DFT results

K2CaZrSe4 (space group C2/m) by HSE06 => calculated least direct gap 1.70 eV
Ba2Cu2CoO2S2 (space group I4/mmm) by r2SCAN => formation energy -1.5 eV/atom
LaMn3Rh4O12 (space group Im-3) by r2SCAN+U => volume 11 Å³/atom
CsNa4Br5 (space group I4mm) by r2SCAN+rVV10 => calculated least direct gap 3.10 eV
Na6O2Te (space group Fm-3m) by PBE => volume 23 Å³/atom
alpha-LiFeO2-type lithium indium oxide by PBE => volume 11 Å³/atom
Np2Pt3Si4 (space group Amm2) by r2SCAN => formation energy -1.0 eV/atom
BeSiP2 (space group I-42d) by diffusion Monte Carlo on cohesion (with LDA's fixed nodes) => cohesive energy by diffusion Monte Carlo 4.13 eV per atom
Na2BeC4 (space group P42/nmc) by PBEsol => formation energy 0.3 eV/atom
Li2TaSbO6 (space group P2/c) by r2SCAN => density 6.25 g/cm³, cohesive energy 5.45 eV/atom
Na2HgMoF4 (space group I4/mmm) by HSE06 => net magnetic moment 0.0 μB/atom
phosphorus trifluoride (space group Pnma) by r2SCAN+D4 => density 2.13 g/cm³, energy above competing phases 39 meV/atom
Sr2Hg2FeO5 (space group R-3m) by r2SCAN+U => volume 18 Å³/atom
CsLiAu2S2 (space group Cccm) by PBEsol => density 6.69 g/cm³
Hg4O2BrF (space group C2) by r2SCAN+rVV10 => net magnetic moment 0.0 μB/atom
Na2BeSnS4 (space group Pc) by r2SCAN => net magnetic moment 0.0 μB/atom
Cs4SnCl6 (space group P4/nmm) by r2SCAN+rVV10 => formation energy -2.0 eV/atom
NiV2Br6 (space group P-31m) by r2SCAN (remark: the magnetic order is undecided) => net magnetic moment 0.4 μB/atom
NaLa2PS2 (space group P-3m1), compare: mixture by PBE => volume in PBE 26.52 Å³ per atom, formation energy in PBE -1.773 eV per atom
CeScS2 (space group Fd-3m) by PBE => largest atomic moment 0.59 μB, magnetisation 0.00 T, size of the spin polarisation at Fermi level 0.0 %, lead of parallel spins over the best other order -1 meV per magnetic atom
CaPt (space group Pm-3m) by PBE => volume 21 Å³/atom
CsRbPa2Se6 (space group Amm2) by r2SCAN => formation energy -1.6 eV/atom
BaCr5Se8 (space group C2/m) by PBE => largest atomic moment 2.80 μB, magnetisation 0.00 T, size of the spin polarisation at Fermi level 0.0 %, lead of parallel spins over the best other order -14 meV per magnetic atom
Rb2ReI6 (space group Fm-3m) by r2SCAN+rVV10 => calculated least direct gap 1.28 eV
BaCuP (space group P213) by r2SCAN+rVV10 => net magnetic moment 0.0 μB/atom
NiAl2 (space group P-62m) by the learned potential PET-OMATPES, at its own relaxed structure and not DFT's => volume in a learned potential, at its own relaxed structure 13.07 Å³ per atom, formation energy in a learned potential, at its own relaxed structures -0.455 eV per atom, energy above rivals in a learned potential, at its own relaxed structures 70 meV per atom
AlCrO3 (space group R3c) by PBE => net magnetic moment 0.6 μB/atom
CsYSiS4 (space group P212121) by DD-RSH-CAM with spin-orbit coupling => calculated excess of the least direct gap over the band gap by DD-RSH-CAM 0.03 eV
ilmenite magnesium titanate by HSE06 => calculated band gap 5.3 eV; vs measured: band gap 3.7 eV (298 K)
Ag2NiO4 (space group Imma) by r2SCAN => density 6.79 g/cm³, cohesive energy 3.53 eV/atom, states at Fermi level 0.236 per eV per atom
CoWN2 (space group P63/mmc) by PBE => calculated band gap 0.0 eV
YRhTe (space group F-43m) by r2SCAN => formation energy -1.2 eV/atom